* wurtzite GaN co-doped with Ca (4.17% of cation sites) and Sn (4.17% of cation sites), σ = 0, single SQS configuration, Ga₄₄Ca₂Sn₂N₄₈: r2SCAN+rVV10 (remark: the same calculation in HSE06 missed its lab check) calculated bandgap (counting any defect levels) 2.02 eV
* layered hexagonal (held flat) GaN with Zn on 12.5% of the cation sites and Sn on 12.5% of the cation sites, stress-free, one quasi-random Ga36Zn6Sn6N48 cell: HSE06 on r2SCAN+rVV10 geometries (remark: this method missed its lab check) calculated bandgap (counting any defect levels) 1.70 eV
* lithium and zirconium co-doped zinc blende GaN, 8.33 at.% Li and 16.7 at.% Zr on the cation sublattice, σ = 0, single SQS configuration, Ga₃₆Zr₈Li₄N₄₈: DFT (r2SCAN) (remark: the same calculation in HSE06 missed its lab check) calculated bandgap (counting any defect levels) 1.09 eV
* 1L-GaS on polar 1L-CuBiP₂S₆, (√3×√3)R30° on (1×1), polar layer strained to fit, with GaS on its Cu-bearing face and its dipole pointing toward that face: HSE06 on r2SCAN+rVV10 geometries (remark: not checked against measurements) calculated bandgap 2.76 eV
* Pca2₁ HfO₂ with 12.5% Gd on cation sites, compensated by vacancies on 3.12% of O sites, epitaxially strained to the (001) plane of the polar phase at +2% biaxial strain, in its own lowest-energy orientation, single Hf₂₈Gd₄O₆₂ SQS: HSE06 on r2SCAN+rVV10 geometries (remark: not checked against measurements; 4f levels left out) calculated bandgap (counting any defect levels) 5.39 eV
* Ca/Sn co-substituted GaN in the layered hexagonal phase, kept flat, with cation-site fractions of 25% and 25%, respectively, σ = 0, single SQS configuration, Ga₂₄Ca₁₂Sn₁₂N₄₈: DFT (r2SCAN) (remark: the same calculation in HSE06 missed its lab check) calculated bandgap (counting any defect levels) 0.32 eV
* Mg-substituted rocksalt BaO (2 Mg_Ba per 16-f.u. cell), one quasirandom arrangement, vanishing stress tensor, sp. gr. Cm: DFT (PBEsol) (remark: not checked against measurements) calculated bandgap 2.39 eV
* Al-doped rocksalt ZnO with Al on 8.33% of cation sites and charge-compensating cation vacancies on 4.17%, σ = 0, single SQS configuration, Zn₄₂Al₄O₄₈: HSE06 on r2SCAN+rVV10 geometries (remark: this method missed its lab check) calculated bandgap (counting any defect levels) 3.04 eV